Within PBE, the (1 0 0) face of iron cobalt boride (FeCoB2) in Pmn2_1 (film thickness 7.5 Å) is found to have a density of states within about 0.2 eV of the Fermi level of 0.619 states/eV per atom, a spin polarisation near the Fermi level of -46.61 % and a largest spin moment on one atom of 2.045 μB. Within PBE, the WC-type tungsten mononitride(11-20) surface (film thickness 8.6 Å) is found to have a density of states within about 0.2 eV of the Fermi level of 0.536 states/eV per atom. Within r2SCAN, AuCuSn2 intermetallic in Imm2 is found to have a density of states within about 0.2 eV of the Fermi level of 0.313 states/eV per atom. Within PBE, a (001) film of WGeSi (about 12 Å thick ({110} on the underlying tetragonal axes), with Ta for the outermost Ge) is found to have a density of states within about 0.2 eV of the Fermi level of 0.440 states/eV per atom. Within LDA, Ni2AsBi in P-6m2 is found to have a density of states within about 0.2 eV of the Fermi level of 0.601 states/eV per atom and a mean Fermi velocity of 5.654 10⁵ m/s. Within PBE, the (1 0 0) face of Fe3PtNi2 intermetallic in Cmmm (film thickness 5.5 Å) is found to have a density of states within about 0.2 eV of the Fermi level of 1.035 states/eV per atom, a spin polarisation near the Fermi level of -63.81 % and a largest spin moment on one atom of 3.078 μB. Within LDA (VWN), the L12 VPt3(1 1 1) surface (film thickness 13.6 Å) is found to have a density of states within about 0.2 eV of the Fermi level of 1.216 states/eV per atom, a spin polarisation near the Fermi level of 63.47 % and a largest spin moment on one atom of 1.272 μB. Within r2SCAN, the Nb2WCN2(11-20) surface in P3m1 (film thickness 8.8 Å) is found to have a density of states within about 0.2 eV of the Fermi level of 0.493 states/eV per atom. The (0 1 0) face of palladium nickel silicide (PdNiSi2) in Pmc2_1 (film thickness 11.9 Å) was studied in PBEsol, where its density of states within about 0.2 eV of the Fermi level equals 0.463 states/eV per atom. AuCu2 intermetallic in P-3m1 was studied in PBE, where its density of states within about 0.2 eV of the Fermi level equals 0.298 states/eV per atom and its mean Fermi velocity equals 10.65 10⁵ m/s. the Co2CSe(1 0 0) surface in Pmn2_1 (film thickness 5.6 Å) was studied in PW91, where its density of states within about 0.2 eV of the Fermi level equals 0.987 states/eV per atom. Within PBE+D3(BJ), TaNbS2Se2 in C2/m is found to have a density of states within about 0.2 eV of the Fermi level of 0.514 states/eV per atom. The (1 1 0) face of MgCu intermetallic in P4mm (film thickness 4.4 Å) was studied in r2SCAN (remark: doubtful), where its density of states within about 0.2 eV of the Fermi level equals 0.416 states/eV per atom. titanium niobium aluminum carbide (TiNbAlC) in P6_3mc was studied in r2SCAN, where its density of states within about 0.2 eV of the Fermi level equals 0.342 states/eV per atom. Within PBE, the (11-20) face of MnCo intermetallic in P-6m2 (film thickness 6.1 Å) (remark: doubtful) is found to have a density of states within about 0.2 eV of the Fermi level of 1.991 states/eV per atom. The (110) surface of B2 CoFe in Pm-3m (7.9 Å film) was studied in PBE, where its density of states within about 0.2 eV of the Fermi level equals 0.669 states/eV per atom, its spin polarisation near the Fermi level equals -58.58 % and its largest spin moment on one atom equals 2.840 μB. the MgZn2-type HfAl2(10-10) surface (film thickness 4.5 Å) was studied in PBEsol, where its density of states within about 0.2 eV of the Fermi level equals 0.858 states/eV per atom. tetragonal stannous oxide was studied in PBE+D2, where its density of states within about 0.2 eV of the Fermi level equals 0.035 states/eV per atom. Within rSCAN, the (10-10) surface of GaAl in R-3m (10.1 Å film) (remark: doubtful) is found to have a density of states within about 0.2 eV of the Fermi level of 0.318 states/eV per atom. An isolated sheet of tantalum molybdenum selenide (TaMoSe4) in Cm (number of layers: 3) was studied in r2SCAN+rVV10, where its density of states within about 0.2 eV of the Fermi level equals 0.519 states/eV per atom. The (1 1 0) face of TiAu2 intermetallic in I4/mmm (film thickness 4.8 Å) was studied in LDA (remark: doubtful), where its density of states within about 0.2 eV of the Fermi level equals 0.926 states/eV per atom. Within r2SCAN, a thin film exposing the (110) face of niobium metal (Nb) (≈12 Å thick, Nb → Ni substitution at the outermost Nb sites) is found to have a density of states within about 0.2 eV of the Fermi level of 1.180 states/eV per atom. The (1 1 0) face of tetrataenite (NiFe) (film thickness 3.5 Å) was studied in RPBE, where its density of states within about 0.2 eV of the Fermi level equals 0.967 states/eV per atom, its spin polarisation near the Fermi level equals -66.45 % and its largest spin moment on one atom equals 2.863 μB. ordered Si0.5Sn0.5 in Amm2 was studied in r2SCAN+D3(BJ) (remark: doubtful), where its density of states within about 0.2 eV of the Fermi level equals 0.058 states/eV per atom. Within PBEsol, the (0 0 1) face of ditantalum boride (Ta2B) in Pbcn (film thickness 8.4 Å) is found to have a density of states within about 0.2 eV of the Fermi level of 0.717 states/eV per atom. The (0 1 0) face of scandium niobium silicide (ScNbSi4) in Amm2 (film thickness 5.5 Å) was studied in PBE, where its density of states within about 0.2 eV of the Fermi level equals 0.827 states/eV per atom. Within PBEsol, the hcp lutecium(0001) surface (film thickness 16.4 Å) is found to have a density of states within about 0.2 eV of the Fermi level of 2.179 states/eV per atom. the D022 VNi3(1 0 0) surface (film thickness 3.5 Å) was studied in r2SCAN, where its density of states within about 0.2 eV of the Fermi level equals 1.452 states/eV per atom. Within PBEsol, the (11-20) face of titanium monophosphide (TiP) in P6_3/mmc (film thickness 6.9 Å) is found to have a density of states within about 0.2 eV of the Fermi level of 0.678 states/eV per atom. Within PBE, a thin film exposing the (001) face of palladium (Pd) (≈10 Å thick, Pd → Cu substitution at the outermost Pd sites) is found to have a density of states within about 0.2 eV of the Fermi level of 1.157 states/eV per atom. the In6PSb5(10-10) surface in P-3m1 (film thickness 3.7 Å) was studied in r2SCAN (remark: doubtful), where its density of states within about 0.2 eV of the Fermi level equals 0.555 states/eV per atom. the C1b MnPtSb(1 1 0) surface (film thickness 8.8 Å) was studied in PBEsol, where its density of states within about 0.2 eV of the Fermi level equals 0.398 states/eV per atom, its spin polarisation near the Fermi level equals 33.74 % and its largest spin moment on one atom equals 4.271 μB.